Calculated properties

| Compound | Space group | Case | Theory | Remark | Result |
|---|---|---|---|---|---|
| BaMnWO6 | P312 | - | SevenNet-l3i5 (machine-learned potential) | - | bulk elastic modulus 86 GPa |
| hexagonal AuAg5 | P-62m | - | EAM (force field) | - | mean atomic volume 17.0 Å3/atom |
| monoclinic NaLi3Mn2Br4Cl4 | Pm | - | r2SCAN meta-GGA | - | average bond length from Li to its 6 closest atoms 2.686 Å; average bond length from Na to its 6 closest atoms 2.835 Å |
| orthorhombic NdIrInAlGa3 | Fmmm | - | SevenNet-l3i5 (machine-learned potential) | not the ground state | transverse acoustic velocity vT in polycrystalline form 1.934 km/s; Debye temperature from elastic constants 238.2 K |
| Rb2MgCdF6 | Fm-3m | neutral F vacancy, 30-atom cell | DD-RSH-CAM | - | computed widest gap in the density of states around EF 6.201 eV; computed occupied-unoccupied gap 3.395 eV; net spin magnetisation per cell 1 Bohr magnetons; maximum atom-resolved spin moment 0.173 Bohr magnetons |
| Cr3Si | Pm-3n | - | DFT-LDA | - | DOS within ~0.4 eV of EF 0.681 states/eV per atom |
| orthorhombic Zr3AlSe | Cmcm | - | HSE06 hybrid DFT | - | mean atomic volume 21.3 Å3/atom |
| (110) orthorhombic Ba2PN3 surface | Cmcm | 10.9 Å thick film | r2SCAN meta-GGA | - | surface energy γ 0.75 J m⁻² |